HSE06 run on Fe3 Mn1 Ni8 (Fmmm), under +1.5% shear between [001] and [010] finished: density of states within about 0.4 eV of the Fermi level = 0.262 states/eV per atom, spin polarisation near the Fermi level = -17.99 %, largest spin moment on one atom = 3.828 μB
r2SCAN run on N1 Ti1 (P6_3/mmc) finished: density of states within about 0.4 eV of the Fermi level = 0.433 states/eV per atom, energy relative to the WC type structure = -110.4 meV/atom
HSE06 run on Bi3 Ca7 O2 (I4/mmm), +1.6% equibiaxial strain in (001) finished: density of states within about 0.4 eV of the Fermi level = 0.342 states/eV per atom, energy relative to the unstrained cell = 2.980 meV/atom, mean in-plane stress, positive in tension = 1.042 GPa
HSE06 run on As3 Ga1 In2 (C2/m) finished: density of states within about 0.4 eV of the Fermi level = 0.253 states/eV per atom
PBEsol run on PuRu2Si2 (Fmmm) (remark: not the ground state) finished: density of states within about 0.4 eV of the Fermi level = 1.762 states/eV per atom, largest spin moment on one atom = 4.874 μB
HSE03 run on Ba4 Ga1 Sn8 Tl1 Zn6 (I-42m) finished: density of states within about 0.4 eV of the Fermi level = 0.239 states/eV per atom
vdW-DF-cx run on Al8 Co1 Mo2 Pt1 (R3), -1.5% equibiaxial strain in (10-10) finished: density of states within about 0.4 eV of the Fermi level = 0.385 states/eV per atom
HSE06 run on C1 Se2 (P6_3/mmc), P = 4 GPa finished: density of states within about 0.4 eV of the Fermi level = 0.467 states/eV per atom
HISS run on Cu3 Pt1 Ru1 Ta1 (Cm), Cm ordering, 42% unlike pairs finished: density of states within about 0.4 eV of the Fermi level = 0.473 states/eV per atom
r2SCAN run on Se5 Ti3 (C2/c), +1.2% [010] uniaxial strain finished: density of states within about 0.4 eV of the Fermi level = 0.683 states/eV per atom, energy relative to the unstrained cell = 0.820 meV/atom, uniaxial stress, positive in tension = 1.244 GPa
PBEsol run on Cr1 Pd8 (I4/mmm), opposite spins on successive (101) layers finished: density of states within about 0.4 eV of the Fermi level = 1.338 states/eV per atom, largest spin moment on one atom = 2.619 μB
optB88-vdW run on Al1 As1 B1 N1 (P3m1) finished: density of states within about 0.4 eV of the Fermi level = 0.182 states/eV per atom
PBEsol run on Co6 Mn1 Pt5 (Cmmm) finished: density of states within about 0.4 eV of the Fermi level = 1.331 states/eV per atom, spin polarisation near the Fermi level = -35.73 %, largest spin moment on one atom = 3.100 μB
HSE06 run on Ag1 Bi2 Hg1 Sr2 (P3m1), -1.5% equibiaxial strain in (0001) finished: density of states within about 0.4 eV of the Fermi level = 0.173 states/eV per atom
MS-PBEl run on Nb1 Se3 Te1 Zr1 (Pm), +3% equibiaxial strain in (001), other strain components zero finished: density of states within about 0.4 eV of the Fermi level = 0.555 states/eV per atom
HLE17 run on Ag3Mn3VTe8 (R-3m) finished: density of states within about 0.4 eV of the Fermi level = 0.429 states/eV per atom, spin polarisation near the Fermi level = 67.93 %, largest spin moment on one atom = 4.129 μB
AM05 run on Li1 Ni2 (Imma) finished: density of states within about 0.4 eV of the Fermi level = 1.016 states/eV per atom, spin polarisation near the Fermi level = -44.61 %, largest spin moment on one atom = 0.418 μB
LDA run on Mn2Pd3Ag4Au2 (C2/m), spins ferromagnetic finished: density of states within about 0.4 eV of the Fermi level = 0.412 states/eV per atom, spin polarisation near the Fermi level = -26.92 %, largest spin moment on one atom = 3.903 μB
mBEEF run on Ge2 Ni2 Pt5 Si2 (P3m1) finished: density of states within about 0.4 eV of the Fermi level = 0.354 states/eV per atom
r2SCAN run on Co4 Mo3 Ni5 (P4/mmm) finished: density of states within about 0.4 eV of the Fermi level = 1.271 states/eV per atom
vdW-DF2 run on WTaSSe3 (C2/m) finished: density of states within about 0.4 eV of the Fermi level = 0.514 states/eV per atom
HSEsol run on As4 Nb3 Se4 Ta1 (C2) finished: density of states within about 0.4 eV of the Fermi level = 0.390 states/eV per atom
r2SCAN run on In1 Pd2 Pt3 (Fddd), -3% equibiaxial strain in (001), other strain components zero finished: density of states within about 0.4 eV of the Fermi level = 0.755 states/eV per atom, mean in-plane stress, positive in tension = -16.61 GPa
SOGGA run on Mn1 Ni2 Pt1 W2 (P4mm), -0.8% equibiaxial strain in (100) finished: density of states within about 0.4 eV of the Fermi level = 0.907 states/eV per atom, largest spin moment on one atom = 2.615 μB
PBEsol run on Cu3 Mo13 (Amm2), under +0.75% shear between [100] and [001] finished: density of states within about 0.4 eV of the Fermi level = 0.815 states/eV per atom, energy relative to the unstrained cell = 0.277 meV/atom, shear stress = 0.800 GPa
PBEsol run on C6 Nb2 Si3 W1 (P3m1) finished: density of states within about 0.4 eV of the Fermi level = 0.385 states/eV per atom
r2SCAN run on FeNi9Cu2 (P4/mmm), +2.4% uniaxial strain along [001] finished: density of states within about 0.4 eV of the Fermi level = 0.901 states/eV per atom, spin polarisation near the Fermi level = -64.98 %, largest spin moment on one atom = 3.134 μB, energy relative to the unstrained cell = 2.200 meV/atom, uniaxial stress, positive in tension = 3.164 GPa
r2SCAN run on Mn1 Se4 W1 (P2/c) finished: density of states within about 0.4 eV of the Fermi level = 0.481 states/eV per atom, spin polarisation near the Fermi level = 10.44 %, largest spin moment on one atom = 3.027 μB
r2SCAN run on Co1 Ni3 Ti4 (P-1), P-1 ordering, 38% unlike pairs finished: density of states within about 0.4 eV of the Fermi level = 0.717 states/eV per atom, energy relative to the Cm order with 50% unlike pairs = -2.562 meV/atom
r2SCAN run on Zr3TiPt4Pd8 (I4/mmm) finished: density of states within about 0.4 eV of the Fermi level = 0.505 states/eV per atom
LAK run on Al3B3N4P2 (P3m1) (remark: doubtful: the average over energy may be far from the value at the Fermi level itself, and can even change the other way) finished: density of states within about 0.4 eV of the Fermi level = 0.089 states/eV per atom
MS-PBEl run on Ir6LiAl5 (Cmmm), +0.5% uniaxial strain along [001] finished: density of states within about 0.4 eV of the Fermi level = 0.205 states/eV per atom